DFT results

Task: estimate the r2SCAN+rVV10 result for Li3YU2Te6 (lithium yttrium uranium telluride) (space group C2/m, monoclinic).
Answer: me* 0.38 m_e

Task: estimate the DFT-r2SCAN result for KPtO2 (potassium platinum oxide) (space group Cmcm, orthorhombic).
Answer: me* 14.00 m_e

Q: What does r2SCAN+U give for ZnMnIn2F6 (zinc manganese indium fluoride) (space group Fm-3m, cubic)?
A: The me* is 0.49 m_e.

Q: What does DFT-r2SCAN give for Ac1 Li1 O1 S1 (space group P4/nmm, tetragonal)?
A: The me* is 0.55 m_e.

Q: What does DFT-r2SCAN give for CuAuIn2S4 (copper gold indium sulfide) (space group Fmm2, orthorhombic)?
A: The me* is 0.24 m_e.

Q: What does DFT-r2SCAN give for CaP (calcium phosphide) (space group P-6m2, hexagonal)?
A: The me* is 0.27 m_e.

Task: estimate the DFT-r2SCAN result for Li2ZnSiO4 (space group P21/c).
Answer: me* 0.48 m_e

Q: What does r2SCAN+rVV10 give for ThTe3 (thorium telluride) (space group Cmcm, orthorhombic)?
A: The me* is 0.33 m_e.

Q: What does DFT-r2SCAN give for BaTiO3 (barium titanium oxide) (space group C2/m, monoclinic)?
A: The me* is 3.30 m_e.
Experiment gives BaTiO3 (phase not stated) an electron mass of 10 m_e (smallest effective mass, slightly oxygen-deficient).

Q: What does r2SCAN+U give for ScV2O6 (scandium vanadium oxide) (space group Cm, monoclinic)?
A: The me* is 4.60 m_e.

Task: estimate the r2SCAN+rVV10 result for C20H24N4O6 (space group P-1).
Answer: me* 21.00 m_e

Q: What does DFT-r2SCAN give for Mo1 O6 Te1 (space group R-3, rhombohedral)?
A: The me* is 0.78 m_e.